Simulation summary

Q: What does r2SCAN+rVV10 give for monoclinic RbS₅SbY₂ (space group No. 14)?
A: The magnetic moment is 0.0 μ_B/atom.